First-principles data

We ran PBEsol on WMo2VTe8 in P1 and found that its density of states within about 0.4 eV of the Fermi energy is 0.440 states/eV per atom and its largest local spin magnetic moment μ_spin is 0.000 Bohr magnetons. We ran HSE06 on the (110) surface of AgBi3O4Br2 in Amm2 (3.9 Å film) and found that its computed smallest direct gap is 3.363 eV. We ran r2SCAN on lanthanum incorporated on the yttrium sublattice in intermetallic YPtSn in P31m (1-in-9 replacement) and found that its density of states within about 0.4 eV of the Fermi energy is 0.318 states/eV per atom. We ran vdW-DF2 on the (11-20) surface of Ga3BN3P in P3m1 (7.9 Å film) and found that its computed smallest direct gap is 0.987 eV.